compound  space group  method  N K-edge XLD [Mb]  BSE core-exciton binding energy of the first N K-edge peak [eV]
MgIn2N2  R-3m  BSE on r2SCAN  2.78  -1.3
CdIn2GeN4  I-42m  BSE on r2SCAN  0.35  -3.2
Sr2Si5N8  Pmn21  BSE on r2SCAN  2.09  -5.2
Ca2(CN2)F2  P-3m1  BSE on r2SCAN  7.21  2.6
KC3O5N4H  P-1  BSE on r2SCAN  9.53  3.3
Ba2CaC6O6N6  R-3  BSE on r2SCAN  8.13  3.0
NOCl (nitrogen oxychloride)  P2_1/c  BSE on r2SCAN  14.81  4.6
alpha-titanium nitride bromide  -  BSE on r2SCAN  2.72  -0.5
Na6WN4  P4_2/nmc  BSE on r2SCAN  1.10  -0.2
Ga3O3N  R-3m  BSE on r2SCAN  1.52  -2.5
ZnCN2 (zinc cyanamide)  I-42d  BSE on r2SCAN  4.48  2.0
MgAl2SiN4  Pmn2_1  BSE on r2SCAN  1.11  -0.4
Ba2ZnN2  I4/mmm  BSE on r2SCAN  1.33  0.0
orthorhombic zinc silicon nitride  -  BSE on r2SCAN  1.35  -1.0
Li5NCl2  R-3m  BSE on r2SCAN  3.92  0.4
NH3 (anhydrous ammonia)  P2_12_12_1  BSE on r2SCAN  2.44  0.7